Calculated properties

PBE run on Sn2GeSiO8 [Cmmm] finished: hole effective mass m_h* harmonically averaged over directions = 1.442 m₀, Hill-averaged shear modulus G_H = 110.1 GPa, modulus of elasticity (Hill average) = 280.0 GPa
rev-vdW-DF2 run on Pb4SSe2Te [Pmm2], -3% biaxial strain in the (001) plane (remark: doubtful: the gap is so narrow that the bands may be inverted) finished: hole effective mass m_h* harmonically averaged over directions = 0.195 m₀
LDA run on ReO3-type AlF3, -3% biaxial strain in (001), no Poisson relaxation (remark: doubtful) finished: hole effective mass m_h* harmonically averaged over directions = 2.056 m₀
PBEsol run on Pb2AlTaO6 [P4/mmm], +1.5% shear strain between [001] and [110] (remark: doubtful: the differences between the cells may be largely numerical noise or rounding) finished: hole effective mass m_h* harmonically averaged over directions = 0.459 m₀